Computed values

RPBE//rev-vdW-DF2 gives NiF adsorbed on Si-terminated NiSi2(111) (remark: the same calculation in rev-vdW-DF2 missed its lab check) a formation energy (reference species: Ni(s), HF(g), H2(g)) of -0.17 eV.